{"formula": "K2ThCu2S4", "sg": "C2/m", "case": "at 6 GPa", "xc": "r²SCAN", "min. optical phonon freq. at Γ (imag. as negative) [cm⁻¹]": 84.78}
{"formula": "Nb2MoO8", "sg": "P1", "case": "+1.6% biaxial strain in the (001) plane", "xc": "PBEsol", "min. optical phonon freq. at Γ (imag. as negative) [cm⁻¹]": 60.95, "one-third of the trace of the high-frequency dielectric tensor": 5.199, "polarization-averaged long-wavelength refractive index": 2.280}
{"formula": "Rh3Ag2Sb", "sg": "P-3m1", "case": "+1.2% biaxial strain in the (0001) plane", "xc": "r²SCAN", "min. optical phonon freq. at Γ (imag. as negative) [cm⁻¹]": 74.60}
{"formula": "Mo2Ag2Cu", "sg": "I4mm", "case": "+0.8% uniaxial strain along [001]", "xc": "MACE-MPA-0 (machine-learned potential)", "min. optical phonon freq. at Γ (imag. as negative) [cm⁻¹]": 70.01}
{"formula": "Pt2AgAu", "sg": "P2/m", "case": "-1% biaxial strain in the (001) plane", "xc": "HSE06", "min. optical phonon freq. at Γ (imag. as negative) [cm⁻¹]": 60.97}
{"formula": "TiPdGe", "sg": "F-43m", "xc": "PBEsol", "min. optical phonon freq. at Γ (imag. as negative) [cm⁻¹]": 207.3, "one-third of the trace of the high-frequency dielectric tensor": 21.58, "lattice thermal conductivity (κxx + κyy + κzz)/3 at 300 K [W/mK]": 28.44, "orientation-averaged phonon thermal conductivity at 300 K for isotopically pure material [W/mK]": 30.27, "polarization-averaged long-wavelength refractive index": 4.646, "Δn (ne − no)": 0.000}
{"formula": "CoIrGe2", "sg": "Pmn2_1", "case": "+2% uniaxial strain along [010]", "xc": "PET-MAD-S 1.6 (machine-learned potential)", "min. optical phonon freq. at Γ (imag. as negative) [cm⁻¹]": 90.11}
{"formula": "ZrSn2S3Se3", "sg": "P3m1", "xc": "r2SCAN+D3(BJ)", "min. optical phonon freq. at Γ (imag. as negative) [cm⁻¹]": 21.33}